Task: estimate the r²SCAN result for titanium tin oxide (TiSnO4) (space group I4_1md).
Answer: volumetric mass density 5.66 g cm⁻³, E_hull (compound itself excluded from the hull) 49 meV atom⁻¹ and cohesive energy of the solid 5.74 eV/atom

In experiments on Cd(IO3)2 (phase not stated), the density is 6.43 g/cm³ (298 K).
Q: What does r2SCAN+rVV10 give for Cd(IO3)2 (space group Cc)?
A: The volumetric mass density is 5.99 g cm⁻³, the E_hull (compound itself excluded from the hull) is 22 meV atom⁻¹ and the cohesive energy of the solid is 3.00 eV/atom.

Task: estimate the r²SCAN result for Pr4Zn2P2O5 (space group R-3m).
Answer: volumetric mass density 6.19 g cm⁻³ and E_hull (compound itself excluded from the hull) 42 meV atom⁻¹

Q: What does r²SCAN give for cesium cadmium oxide (Cs4CdO3) (space group C2/c)?
A: The volumetric mass density is 5.07 g cm⁻³, the E_hull (compound itself excluded from the hull) is -20 meV atom⁻¹ and the cohesive energy of the solid is 2.75 eV/atom.

Task: estimate the r²SCAN result for NaRa3SbO6 (space group R-3c).
Answer: volumetric mass density 7.83 g cm⁻³, E_hull (compound itself excluded from the hull) -105 meV atom⁻¹ and cohesive energy of the solid 4.68 eV/atom

Task: estimate the optB86b-vdW result for GaAlPSe (space group R3m).
Answer: volumetric mass density 3.77 g cm⁻³

Task: estimate the r2SCAN+rVV10 result for Be6Te4I3Br (space group I-42d).
Answer: volumetric mass density 4.79 g cm⁻³, E_hull (compound itself excluded from the hull) 17 meV atom⁻¹ and cohesive energy of the solid 3.38 eV/atom

Task: estimate the vdW-DF-cx result for TlGeCl7 (space group P-3).
Answer: volumetric mass density 3.02 g cm⁻³ and E_hull (compound itself excluded from the hull) 9 meV atom⁻¹